Crystal & Symmetry & Case & Theory & Remark & Result \\
\hline
Ga4Zn2Y3 & C2/m & Zr substituting for Y (ZrY) (site 2 of 2), substitution level 1/9 & r2SCAN+SOC & - & D(E) averaged from about 0.4 eV below to about 0.4 eV above EF 0.439 states/eV per atom \\
GaInMg4Rh6 & I4/mmm & - & HSE & - & D(E) averaged from about 0.4 eV below to about 0.4 eV above EF 0.298 states/eV per atom; ΔE_mix vs. P4/mmm Rh3Mg2In and P4/mmm Rh3Mg2Ga 17.63 meV per atom \\
Ga4N2AsSb & P-4m2 & neutral Ga antisite on the Sb site (GaSb), 32-atom host supercell & r²SCAN & doubtful & D(E) averaged from about 0.4 eV below to about 0.4 eV above EF 0.178 states/eV per atom \\
MoWNb2Se8 & P3m1 & vanadium substituting for Nb (site 1 of 2), substitution level 1/8 & r2SCAN+rVV10 & - & D(E) averaged from about 0.4 eV below to about 0.4 eV above EF 0.209 states/eV per atom; near-EF spin polarization -16.66 %; max. atomic spin moment ms 1.516 μB \\
Hf5TiN6 & R32 & neutral B interstitial, 48-atom cell & GGA-PBEsol & - & D(E) averaged from about 0.4 eV below to about 0.4 eV above EF 0.279 states/eV per atom \\
Hf5C4N & C2/m & neutral Hf vacancy (VHf) (next to 4 C and 2 N), 30-atom host supercell & r2SCAN+D3(BJ)-ATM & - & D(E) averaged from about 0.4 eV below to about 0.4 eV above EF 0.209 states/eV per atom \\
In3Pt2 & P-3m1 & Ir substituting for In (IrIn) (6-fold site), substitution level 1/18 & OFR2 & - & D(E) averaged from about 0.4 eV below to about 0.4 eV above EF 0.347 states/eV per atom \\
Zr2Si & I4/mcm & Ti substituting for Zr (TiZr), substitution level 1/16 & mBEEF & - & D(E) averaged from about 0.4 eV below to about 0.4 eV above EF 0.569 states/eV per atom \\
In2Cu9Zr & R-3m & - & HSE & - & D(E) averaged from about 0.4 eV below to about 0.4 eV above EF 0.357 states/eV per atom \\
Mo3Hf2Si4 & P21/c & - & WC & - & D(E) averaged from about 0.4 eV below to about 0.4 eV above EF 0.548 states/eV per atom \\
ScTiCu4GaAl & P4/mmm & Ni substituting for Cu, 1 in 16 & GGA-PBEsol & - & D(E) averaged from about 0.4 eV below to about 0.4 eV above EF 0.341 states/eV per atom \\
TiZr3Te8 & R-3m & - & HSE06+D3(BJ) & doubtful & D(E) averaged from about 0.4 eV below to about 0.4 eV above EF 0.187 states/eV per atom \\